First-principles data

| crystal | space group | case | method | remark | calculated E_gap [eV] |
|---|---|---|---|---|---|
| FeB2 | Pmmn | same cell size and shape as RuB2 | GGA-PBEsol | - | 0.00 |
| PdAu2InSb | P3m1 | - | HISS | doubtful: it relaxed to a cell whose proportions differ from the given one's by over 8% | 0.00 |
| InGa2N3 | Imm2 | (100) biaxial strain, ε∥ = +2%, ε⊥ = 0 | HSE | - | 1.59 |
| ordered RbMg0.5Cd0.5F3 | Fm-3m | under biaxial strain of +2.25% in the (001) plane | r2SCAN+SOC | - | 5.86 |
| Zr3Nb3N4 | R32 | - | WC | - | 0.00 |
| CoIrSi4 | R-3m | - | HSEsol+SOC | - | 0.00 |
| Ag2Cu3Ge | R-3m | - | LDA | - | 0.00 |
| Cs2OsO2F4 | C2/m | - | r2SCANh | - | 2.71 |
| YAlTe2 | Pm | - | LDA | - | 0.00 |
| Bi4As2Se3 | P-3m1 | -3% [1-100] uniaxial strain, lateral dimensions fixed | LDA | - | 0.26 |
| ScInAl2N4 | R-3m | at 2.5 GPa | HSE | - | 2.70 |
| CsK2Au3Bi2 | R-3m | - | HSE | - | 1.38 |
| CdZn2Se3 | Imm2 | external pressure of 2 GPa | HSE | - | 2.09 |
| smithsonite (ZnCO3) | R-3c | external pressure of 1.5 GPa | r²SCAN | - | 4.43 |
| La2YTi | Pmmm | - | MS0 | - | 0.00 |
| ordered InP0.75As0.25 | P-43m | - | HSE | - | 1.15 |